HSE06 hybrid DFT run on YScIn2N4 in #139 finished: unit-cell parameter a = 4.682 Å, c-axis lattice parameter = 9.316 Å, volumetric mass density = 6.821 g/cm³, nearest-neighbor distance averaged over all atoms = 2.297 Å, min. In–1NN distance = 2.329 Å, longest In–neighbour distance in the first coordination sphere = 2.343 Å
RS-DDH+SOC run on Ca2PbBr6 in #12, ε_biax = +2.4% in the (001) plane, all other strains zero finished: calculated minimum direct band gap = 4.714 eV
TPSS run on half-Heusler TiPtGe, ε_biax = +3% in the (110) plane, all other strains zero finished: E(ε) − E(0) = 31.92 meV atom⁻¹, mean biaxial stress (tension positive) = 9.367 GPa
r2SCAN+rVV10 run on Au3Ni in #194 finished: density of electronic states g(E) within roughly 0.2 eV on either side of the Fermi level = 0.558 states/eV per atom